Sc2Zn3Al3 (#47) / r2SCAN meta-GGA / bare intraband plasma frequency ħω_p: 5.32 eV / lowest principal unscreened plasma frequency: 4.98 eV / lowest plasmon energy ħω_pl: 14.40 eV / percentage of solar radiation absorbed by an opaque slab: 39 % / luminous transmittance of a 10 nm thick film: 21 % / hyperbolic bandwidth: 0.00 eV
Ba6BiI5 (#12) / r2SCAN+rVV10 / electronic DOS at the Fermi energy: 0.54 per eV per atom
Ca3Au2Al9 (#71) / r2SCAN meta-GGA / average Bader volume of Ca: 13.9 Å^3 / average Bader volume of Au: 33.1 Å^3 / average Bader volume of Al: 18.9 Å^3
Hf3Ge2 (P4/mbm) / r2SCAN meta-GGA / average volume per atom: 18.8 Å3/atom
KIn4Br5 (#87) / r2SCAN+rVV10 / conduction-band density-of-states effective mass: 0.97 m_0 / effective density of states for electrons at T = 300 K: 2.4e+19 cm^-3 / energy separation to the next conduction band: 0.55 eV / effective mass of holes: 0.55 m_0 / hole density-of-states effective mass: 1.6 m_0 / effective density of states in the valence band at 300 K: 4.9e+19 cm^-3
Mn3Ti3Sb2O16 (#1) / r2SCAN+U / calculated E_gap: 1.02 eV
Ra2InO3Cl (#129) / r2SCAN meta-GGA / E_form: -2.48 eV/atom
Sr6Ag2N (#14) / r2SCAN meta-GGA / E_form: -0.35 eV/atom
La2Mg4NiAu (#38) / r2SCAN meta-GGA / zz component of the Ni electric-field-gradient tensor in its principal axis system: 7.83 ×10²¹ V/m² / Ni-site field-gradient asymmetry parameter: 0.05 / Ni quadrupolar coupling constant C_Q (absolute value): 30.7 MHz / Ni NQR frequency ν_NQR (highest line): 15.3 MHz
Ta3W (#10) / r2SCAN meta-GGA / bulk modulus: 227 GPa
Au8GeSb2 (#12) / r2SCAN meta-GGA / L* (CIELAB colour): 89 / CIELAB a*: -1 / color parameter b*: 3 / CIELAB chroma C*: 3
PbCdGeO5 (#15) / r2SCAN meta-GGA / Ge quadrupolar coupling constant C_Q (absolute value): 14.2 MHz / Ge NQR frequency ν_NQR (highest line): 2.20 MHz